Calculated properties

According to PBE+U, trigonal Gd2Ru12As7 (space group P-3) has an E_form of -0.4 eV/atom.

At the MACE-MPA-0 (machine-learned potential) level, orthorhombic PtCoGeSi (space group Pmc21) shows an E_form of -0.5 eV/atom.

According to PET-MAD-S 1.6 (machine-learned potential), triclinic Ge4SSe3 (space group P-1) (remark: doubtful: it includes the strain energy of another functional's geometry) has an E_form of -0.2 eV/atom.

At the DFT (PBEsol) level, cubic Sn3N4 (space group I-43d) shows an E_form of 0.1 eV/atom.

At the PBE+U level, monoclinic Cs4K2Mn2O7 (space group P21/c) shows an E_form of -1.7 eV/atom.

According to DFT (PBE), SiGe (space group P63/mmc) (remark: doubtful: it includes the strain energy of another functional's geometry) has an E_form of 0.4 eV/atom.

At the PET-OMat-S (machine-learned potential) level, orthorhombic ZrCr3N4 (space group Cmmm) (remark: not the ground state) shows an E_form of -0.8 eV/atom.

According to LAK, PbSiGe2 (space group P3m1) (remark: doubtful: it includes the strain energy of another functional's geometry) has an E_form of 0.3 eV/atom.

According to DFT (PBEsol), K2NiCl4 (space group P4/mmm) has an E_form of -1.4 eV/atom.

At the PBE+D3(BJ) level, cadmoselite (CdSe) shows an E_form of -0.6 eV/atom. In experiments on it, the formation enthalpy is -144.8 kJ/mol.

According to optB88-vdW, PbGeCTe (space group R3m) (remark: doubtful: it includes the strain energy of another functional's geometry) has an E_form of 0.7 eV/atom.

According to DFT-LDA, In5Sb4As (space group R3m) has an E_form of -0.1 eV/atom.